DFT results

RbGeSbTe3 (P21/m) by r2SCAN+rVV10 → volume 36 Å³/atom
AgPSe4 (P-1) by r2SCAN+rVV10 → volume 28 Å³/atom